SCAN gives TlSe-type indium monotelluride (uniaxial [001] strain of +1.6%) a strong optical absorption onset E_onset at 10 μm⁻¹ of 1.814 eV, a R at 589 nm of 43.55 %, a n at 589 nm of 4.706, an extinction coefficient k at 589 nm of 0.889, a n at 193 nm of 0.994 and an extinction coefficient k at 193 nm of 2.160.
r2SCAN meta-GGA gives stannite Ag2ZnSiSe4 (space group I-42m) a calculated smallest direct gap of 0.891 eV.
r2SCAN meta-GGA predicts that rhombohedral CdUO₄ (+4.5% biaxial strain in (0001), no Poisson relaxation) has an average distance from each atom to its closest neighbor of 2.178 Å, a d_min(U–first shell) of 1.962 Å and a largest U–ligand distance in the first coordination shell of 2.380 Å.
HSEsol predicts that rhombohedral graphite (carbon) (space group R3̄m, #166) (uniaxial [112̄0] strain of -1.5%) has a calculated energy gap of 0.0 eV. In experiments on unstrained C (phase not stated), the band gap is 5.47 eV (300 K).
HSE06 hybrid DFT predicts that an ultrathin sheet of molybdenum ditelluride (MoTe₂) has an average DOS within approximately ±0.2 eV of the Fermi level of 0.097 states/eV per atom.
HSE06 hybrid DFT gives CoZnO₂ (space group Pmmm, #47) a calculated energy gap of 2.7 eV.
r²SCAN+D3(BJ) predicts that Ta₂Se₅ (space group Pmmn, #59) has a hole effective mass (harmonic mean over directions) of 0.833 m0.
DFT (PBEsol) predicts that Zr2Hf4TaMoGe4 (space group I4mm) has an elastic constant C33 of 297.6 GPa, an elastic constant C44 of 24.74 GPa, a ν_VRH of 0.380, a longitudinal acoustic velocity (polycrystalline average) of 4.202 km s⁻¹, a transverse sound velocity v_t of the polycrystalline aggregate of 1.851 km s⁻¹ and a Debye temperature Θ_D from the average sound velocity of 236.4 K.
WC gives Al₂CoMn (space group P4/mmm, #123) a formation energy of -0.4 eV atom⁻¹.
r2SCAN meta-GGA gives ZnSc₃ (space group Pm3̄m, #221) (remark: without LO-TO splitting) an ω_max(Γ) of 272 cm^-1.
DFT (PBEsol) predicts that Ca₂RbCsAs₂ (space group P4mm, #99) has a mean atomic volume of 35 A^3/atom.
GFN1-xTB (tight binding) gives Ag₅FCl₄ (space group I4/mmm, #139) (under biaxial strain of -1.2% in the (001) plane) a strain energy per atom of 1.975 meV atom⁻¹ and an avg. in-plane stress (+ = tension) of -1.240 GPa.